First-principles data

compound  system  functional  remark  open-circuit longitudinal sound velocity along the c axis [km/s]
wurtzite ZnO with Na on 16.7% of the cation sites and Ga on 16.7% of the cation sites  stress-free, one quasi-random Zn32Na8Ga8O48 cell  r²SCAN  not checked against measurements  5.94
wurtzite AlN with 33.3% Sc on the cation sublattice, the Sc atoms filling neighboring basal planes in turn  Al<sub>32</sub>Sc<sub>16</sub>N<sub>48</sub> cell at its equilibrium lattice parameters  GGA-PBEsol  -  9.03